First-principles data

Q: What does HSE06 hybrid DFT give for Cd3 S1 Te2 (space group Imm2)?
A: The calculated widest gap near the Fermi level is 1.373 eV and the calculated gap between filled and empty levels is 1.373 eV.

Q: What does r2SCAN meta-GGA give for a Cd dopant on a Pd site in Al2 Pd1 (space group Fm-3m) (1/16 substitution) (remark: doubtful)?
A: The density of states within about 0.4 eV of the Fermi level is 0.312 states/eV per atom.

Task: estimate the vdW-DF2 result for the (110) face of Al1 Ga2 In1 O6 (space group C2/c) (13.0 Å thick film).
Answer: electron affinity 5.1 eV

Task: estimate the MACE-MPA-0 (machine-learned potential) result for a Co dopant on a Pt site in Ca3 Ga4 Pt2 (space group C2/m) (1/6 substitution).
Answer: substitution energy 1.8 eV

Q: What does PET-OMat-S (machine-learned potential) give for Sr6CuAg5Zn6 (space group P-62m)?
A: The highest zone-centre vibration of the computed cell is 151.5 cm⁻¹ and the energy of mixing from SrAgZn and SrCuZn in the P-62m structure is -4.610 meV/atom.

Task: estimate the optB88-vdW result for a Pb dopant on a Ni site in Ni2 Si2 Zr1 (space group I4/mmm) (1/10 substitution).
Answer: density of states within about 0.4 eV of the Fermi level 0.457 states/eV per atom

Q: What does r2SCAN meta-GGA give for the (100) surface of Ni7GaP2 (space group I4/mmm) (7.2 Å film)?
A: The mean distance to the nearest neighbour is 2.234 Å, the distance between the film's outermost nuclei is 5.470 Å and the shortest distance between two atoms is 2.160 Å.

Task: estimate the DFT (PBEsol) result for Al3 Ga2 In1 P6 (space group C2) (remark: without LO-TO splitting).
Answer: highest zone-center phonon 436 cm-1

Task: estimate the AM05 result for Ag3 Au1 (space group I4/mmm) (remark: doubtful).
Answer: density of states within about 0.4 eV of the Fermi level 0.270 states/eV per atom

Q: What does HISS+SOC give for the (001) face of Cs2 H2 Pd1 (space group Pnnm) (13.6 Å thick film)?
A: The ionization potential is 3.4 eV.

Q: What does SOGGA give for a (10-10)-oriented slab of As1 Pd1 Rh1 (roughly 11 angstroms thick, using the ordered phase's crystallographic axes, outermost palladium atoms replaced by platinum)?
A: The work function is 5.0 eV.

Q: What does PET-OMat-S (machine-learned potential) give for the (010) face of Al2 As2 Ga1 Sb1 (space group Imm2) (12.4 Å thick film)?
A: The surface energy is 0.7 J/m2.

Q: What does r2SCAN meta-GGA give for Ru2 Te3 (space group R-3)?
A: The volume is 23 Å³/atom.

Q: What does r2SCAN meta-GGA give for a neutral Pd-site vacancy (12-fold site) in B1 Pd6 Y2 (space group P4/mmm) (relative to the pure elements, supercell of 36 atoms)?
A: The formation energy is 1.7 eV.

Task: estimate the r2SCAN meta-GGA result for the (10-10) face of F6 In1 Ni1 (space group R-3) (7.3 Å thick film).
Answer: electron affinity 8.6 eV

Task: estimate the PET-OMat-S (machine-learned potential) result for a neutral Ca-site vacancy (next to 7 Cu) in Al1 Ca4 Cu3 (space group Pmm2) (relative to the pure elements, supercell of 32 atoms).
Answer: formation energy 1.8 eV